First-principles data

Formula	Case	Functional	Remark	Minority-spin energy shift of the lowest split CBM component (doped minus undoped) [eV]	Spectral weight, lowest split CBM level (minority spin) [%]	ΔE on doping, 2nd-lowest split CBM level (minority spin) [eV]	Spectral weight of the second-lowest-energy component of the split conduction band minimum in the minority-spin channel [%]
BP (F-43m) with O on 1.56% of the P sites (6.7×10²⁰ cm⁻³)	periodic array of neutral dopants, at the undoped r2SCAN lattice, site symmetry 3m, no spin-orbit coupling	TASK on r2SCAN geometries	not checked against measurements	-0.043	70	0.137	22